LDA gives sulfur-site arsenic (site 1 of 2) in zirconium(IV) sulfide (ZrS$_2$) (P6$_3$mc, no. 186) (1 out of 16) (remark: doubtful: it includes the strain energy of another functional's geometry) an energy of substitution of 2.71 eV.